Calculated properties

Q: What does r²SCAN give for a (10-11)-oriented Ni6Nb2Ta5 surface (space group R-3m) (4.2 Å film)?
A: The vacuum work function is 4.3 eV.

Q: What does r2SCAN+rVV10 give for a (010)-oriented Ni4Pt3Fe surface (space group Immm) (7.5 Å film)?
A: The vacuum work function is 5.1 eV.

Q: What does GGA-PBEsol give for a slab cut parallel to the (001) plane of AgHfSc (about 12 Å thick ({001} on the underlying tetragonal axes))?
A: The vacuum work function is 3.8 eV.

Q: What does HISS give for a (10-10)-oriented RhRu5 surface (space group R32) (4.0 Å film)?
A: The vacuum work function is 4.1 eV.

Q: What does r2SCAN+SOC give for a (100)-oriented ordered Zr0.75Ti0.25N surface (space group I4/mmm) (9.0 Å film)?
A: The vacuum work function is 2.0 eV.

Q: What does HSE give for a (11-20)-oriented Ga2Au2CaSr surface (space group P-3m1) (9.1 Å film)?
A: The vacuum work function is 3.3 eV.

Q: What does GGA-PBEsol give for a (100)-oriented MnSnAgTe3 surface (space group P21/m) (15.1 Å film)?
A: The vacuum work function is 4.5 eV.

Task: estimate the r²SCAN result for the (10-10) surface of IrPd2Te6 (space group P-31m) (18.5 Å film).
Answer: vacuum work function 4.8 eV

Task: estimate the HSE result for the (010) surface of Sn5Se5S (space group C2/m) (8.7 Å film).
Answer: vacuum work function 4.8 eV

Q: What does HSE12s give for a (100)-oriented Ga2AgPtSr surface (space group P4/nmm) (6.6 Å film)?
A: The vacuum work function is 3.6 eV.

Task: estimate the r²SCAN result for a (110)-oriented CoFe2 surface (space group I4/mmm) (7.9 Å film).
Answer: vacuum work function 4.9 eV

Task: estimate the WC result for neutral arsenic on the tellurium site in a sheet of TeAsCl (36-atom cell) (remark: doubtful).
Answer: vacuum work function 6.6 eV

Task: estimate the r²SCAN result for a (100)-oriented Bi2In3Ca surface (space group C2/c) (10.6 Å film).
Answer: vacuum work function 4.2 eV

Task: estimate the r²SCAN result for the (10-10) surface of AuZn5 (space group P-62m) (8.2 Å film).
Answer: vacuum work function 4.0 eV

Task: estimate the HISS result for a (110)-oriented NiCo2Fe3 surface (space group P4mm) (3.5 Å film) (remark: doubtful).
Answer: vacuum work function 4.1 eV

Q: What does vdW-DF2 give for a (0001)-oriented AlAu surface (space group P63/mcm) (7.1 Å film)?
A: The vacuum work function is 4.8 eV.

Q: What does r2SCAN+SOC give for a (110)-oriented InZnBa2 surface (space group Fm-3m) (8.7 Å film)?
A: The vacuum work function is 2.7 eV.

Q: What does v2-sregTM give for the (110) surface of AuSn4Sb2 (space group C2/m) (7.9 Å film)?
A: The vacuum work function is 4.5 eV.

Task: estimate the GGA-PBEsol result for a (10-10)-oriented GaIn2Mg3Ca3 surface (space group P-62m) (20.6 Å film).
Answer: vacuum work function 3.2 eV

Task: estimate the r²SCAN result for the (100) surface of Nb3MoCN2 (space group Immm) (8.7 Å film).
Answer: vacuum work function 3.3 eV

Q: What does r2SCAN+D3(BJ) give for a sheet of Zr3VTe8 (space group R-3m) (2 layers)?
A: The vacuum work function is 5.3 eV.

Q: What does GGA-PBEsol give for a (11-20)-oriented ordered Cs1.5Rb1.5Bi surface (space group P3m1) (9.7 Å film) (remark: doubtful)?
A: The vacuum work function is 2.4 eV.

Q: What does r2SCAN+SOC give for a (010)-oriented Zn6Ca5Sr surface (space group Cmmm) (7.8 Å film)?
A: The vacuum work function is 3.2 eV.

Task: estimate the r²SCAN result for a (110)-oriented Zn3Ca2Sr surface (space group P4/mmm) (10.4 Å film).
Answer: vacuum work function 3.0 eV